the reaction Ti(CH3CH(CH3)O)3* → Ti(CH3CH(CH3)O)2* + CH3CH(CH3)O* on Al-terminated Al3Ti(110) by rev-vdW-DF2 -> Ti-O distance in the transition state (breaking bond) 2.87 Å, magnitude of the transition state's imaginary frequency (rigid slab) 179 cm-1, net Bader charge on the adsorbate in the transition state -1.44 e, zero-point correction to the forward barrier -0.03 eV
the reaction Ti(CH3CH(CH3)O)3(NH)* → Ti(CH3CH(CH3)O)2(NH)* + CH3CH(CH3)O* on N/Ti-terminated TiN(100) by rev-vdW-DF2 -> Ti-O distance in the transition state (breaking bond) 3.54 Å, magnitude of the transition state's imaginary frequency (rigid slab) 56 cm-1, net Bader charge on the adsorbate in the transition state -1.20 e, zero-point correction to the forward barrier -0.01 eV
reaction Ti(CH3CH(CH3)O)* + H* → Ti* + CH3CH(CH3)OH* on Si-terminated C54-TiSi2(111) by rev-vdW-DF2 (remark: the saddle is only one stage's, and another may be higher; DFT didn't follow the whole path) -> Ti-O distance in the transition state (breaking bond) 3.35 Å, O-H distance in the transition state (forming bond) 0.98 Å, magnitude of the transition state's imaginary frequency (rigid slab) 18 cm-1, net Bader charge on the adsorbate in the transition state 0.95 e, zero-point correction to the forward barrier 0.10 eV